Calculations on $\mathrm{Fe_{Cu}}$ in Cu$_{2}$Cr$_{3}$SbS$_{8}$ [R$\bar{3}$m] (1/4 substitution) with DFT-LDA yield an electronic density of states near the Fermi level (within about 0.4 eV) of 0.473 states/eV per atom, a spin polarization P close to the Fermi level of 17.16 %, a net spin magnetization integrated over the cell of 19.64 μB and a largest local magnetic moment (spin contribution) of 2.806 μB.
With r2SCAN meta-GGA, we obtain for Cd substituting for Cu in W2CoPt4Cu [Pmmm] (1 in 4) an electronic density of states near the Fermi level (within about 0.4 eV) of 0.982 states/eV per atom, a net spin magnetization integrated over the cell of 0.006 μB and a largest local magnetic moment (spin contribution) of 1.992 μB.
Calculations on Mo substituting for Zr (next to 2 In and 10 Zr) in Zr5In [P-62m] (1 in 30) with HSE06 hybrid DFT yield an electronic density of states near the Fermi level (within about 0.4 eV) of 0.633 states/eV per atom.
With DFT (PBEsol), we obtain for $\mathrm{Ta_{Ti}}$ in Ti$_{2}$CrZn [P4/mmm] (1/16 substitution) an electronic density of states near the Fermi level (within about 0.4 eV) of 0.992 states/eV per atom.